DFT results

| Compound | Symmetry | System | Functional | Remark | Mean atomic volume [Å³ per atom] |
|---|---|---|---|---|---|
| Ir2NpSi2 | No. 129 | ε_[001] = +0.75%, uniaxial | PET-OMat-S (machine-learned potential) | not the ground state | 16.9 |